Calculated properties

We ran r2SCAN on AuPdF5 [P-1] and found that its Curie–Weiss temperature is -574 K.

We ran r2SCAN+U on monoclinic FeNbO4 [P2/c] and found that its maximum integrated spin magnetization within an atomic sphere is 3.99 Bohr magnetons.

We ran r2SCAN on PtRuMnV [Pmmm] and found that its magnetic moment at the V site is -1.31 Bohr magnetons, its magnetic moment at the Mn site is 3.64 Bohr magnetons, its magnetic moment at the Ru site is 0.62 Bohr magnetons and its magnetic moment at the Pt site is 0.09 Bohr magnetons.

When GdSiTe3 [R-3] is calculated with r2SCAN+rVV10, the average Bader volume of Gd is 19.2 Å³, the average Bader volume of Si is 16.1 Å³ and the average Bader volume of Te is 44.2 Å³.

We ran r2SCAN+rVV10 shifted to the HSE06 gap on La2BaSe4 [Cmcm] and found that its calculated absorption onset relative to the band gap is 0.51 eV, its direct absorption onset at α = 10 μm⁻¹ is 3.17 eV, its direct-transition absorption coefficient α(589 nm) is 0.00 per μm and its η_max of an ideal 0.5 μm thick solar cell (direct transitions only) is 10.7 %.

When Pb7Tl2 [P-31m] is calculated with r2SCAN, the real dielectric function ε_1(633 nm) is -14 and the imaginary dielectric function ε_2(633 nm) is 26.

When Ir2NbHfCa [I-4m2] is calculated with r2SCAN, the Fermi-level density of states is 0.53 per eV per atom.

We ran r2SCAN on GaAgMg3 [C2/m] and found that its spectral width of the indefinite-permittivity range is 0.00 eV and its average interband dielectric loss factor ε″ over the 800–2500 nm band is 67.

We ran r2SCAN+rVV10 on Ce6SbS12 [R-3] and found that its number of electrons in occupied 3p states per S atom is 4.6 and its band center ε_3p − E_F of occupied S states is -2.73 eV.

We ran r2SCAN on La4MgZn2Al [R-3m] and found that its absorption cross section per unit volume of a small sphere in water from 400 to 700 nm is 17 μm²/μm³ and its absorption cross section per unit volume of a small sphere in water from 700 to 1350 nm is 4.5 μm²/μm³.

We ran r2SCAN on Ca2YRuO6 [P21/c] and found that its Ru-site V_zz is -1.48 ×10²¹ V/m², its η_Q(Ru) is 0.70, its modulus of the ruthenium nuclear quadrupole coupling e²Qq/h is 16.4 MHz and its Ru NQR frequency ν_NQR (highest line) is 4.56 MHz.

When MnHgRb2Br6 [C2/m] is calculated with r2SCAN+U+rVV10, the average Bader charge of Rb is 0.87 e, the average Bader charge of Hg is 0.78 e, the average Bader charge of Mn is 1.36 e and the average Bader charge of Br is -0.64 e.

We ran r2SCAN on AlInCr4C2 [P-6m2] and found that its bulk elastic modulus is 119 GPa.

We ran r2SCAN on Bi2CrO6 [Aea2] and found that its electron DOS mass m_de is 2.1 m0, its electron effective density of states (Nc) at room temperature is 7.5e+19 per cm³, its energy separation between the two lowest conduction bands is 0.00 eV, its m_h* is 3.9 m0, its density of states effective mass of holes is 4.4 m0 and its N_v at room temperature is 2.3e+20 per cm³.

When IrCrAlO6 [P42nm] is calculated with r2SCAN+U, the average volume per atom is 9.7 A^3/atom.

When Cu5Rh [Cmmm] is calculated with r2SCAN, the free-carrier plasma energy without interband screening is 4.87 eV, the minimum unscreened plasma energy over polarizations is 4.32 eV, the plasmonic figure of merit −ε′/ε″ at 633 nm is 0.53, the total solar absorptance of an opaque surface is 34 %, the daylight transmittance of a 10 nm film is 23 % and the spectral width of the indefinite-permittivity range is 0.00 eV.